Calculated properties

Crystal; Symmetry; Case; Method; Remark; Result
BP (boron monophosphide); F4̄3m; in the unit cell of BAs; r2SCAN+rVV10; -; directional harmonic mean hole mass ⟨1/mh*⟩⁻¹ 0.262 m0
Li₈PbO₆ (octalithium plumbate); R3̄; uniaxial [0001] strain of +1.6%; r2SCAN; doubtful; directional harmonic mean hole mass ⟨1/mh*⟩⁻¹ 1.568 m0
ordered Sc₀.₅Al₀.₅N; P3m1; 5 GPa; PBEsol; doubtful; directional harmonic mean hole mass ⟨1/mh*⟩⁻¹ 2.176 m0
ordered SnS₁.₅Se₀.₅; Cm; (100) in-plane biaxial strain of +1.2%; PBE+D3(BJ); doubtful; directional harmonic mean hole mass ⟨1/mh*⟩⁻¹ 1.134 m0
ordered Zr₀.₅Ti₀.₅O₂; P4̄m2; in the unit cell of GeTiO₄; PBEsol; -; directional harmonic mean hole mass ⟨1/mh*⟩⁻¹ 1.179 m0
magnesium zinc oxide (MgZn₅O₆); R3; -; BLYP; -; directional harmonic mean hole mass ⟨1/mh*⟩⁻¹ 0.627 m0
BeZnSTe; Cm; +1.6% biaxial strain in the (001) plane; PBEsol; -; "directional harmonic mean hole mass ⟨1/mh*⟩⁻¹ 0.316 m0; strain energy 3.341 meV per atom; average in-plane stress (tensile positive) 1.776 GPa"
HfGeO₄ (hafnium germanate); P4̄m2; -; mBJ; doubtful; directional harmonic mean hole mass ⟨1/mh*⟩⁻¹ 1.855 m0
BiSbSeTe₂; -; nanosheet; PBEsol; -; directional harmonic mean hole mass ⟨1/mh*⟩⁻¹ 0.313 m0
α-quartz silicon dioxide; P3₂21; (0001) in-plane biaxial strain of +2.4%; PBEsol; doubtful; directional harmonic mean hole mass ⟨1/mh*⟩⁻¹ 3.494 m0
strontium lead titanium oxide (Sr₂PbTi₃O₉); P4/mmm; (001) in-plane biaxial strain of +0.5%; PBE; doubtful; directional harmonic mean hole mass ⟨1/mh*⟩⁻¹ 1.518 m0
magnesium cadmium zinc oxide (MgCdZnO₃); P3m1; -; PBE+D3(BJ); doubtful; directional harmonic mean hole mass ⟨1/mh*⟩⁻¹ 1.174 m0